Calculated properties

DFT (PBEsol) predicts that RhSr₂BaO₅ (Immm) has a D(E) averaged from about 0.2 eV below to about 0.2 eV above EF of 0.433 states/eV per atom and a largest local spin magnetic moment μ_spin of 0.000 Bohr magnetons.

vdW-DF3-opt2 predicts that a (110) slab of ordered Ba₀.₈Sr₀.₂Au (P4/mmm) (11.0 Å film) has a D(E) averaged from about 0.2 eV below to about 0.2 eV above EF of 0.916 states/eV per atom.

r2SCAN meta-GGA gives a (10-10) slab of ordered Ta₀.₅Nb₀.₅W₂ (P-3m1) (11.7 Å film) (remark: doubtful) a D(E) averaged from about 0.2 eV below to about 0.2 eV above EF of 0.649 states/eV per atom.

r2SCAN-L predicts that a (101) slab of In₅NiRh₄ (P4/mmm) (9.2 Å film) has a D(E) averaged from about 0.2 eV below to about 0.2 eV above EF of 0.638 states/eV per atom.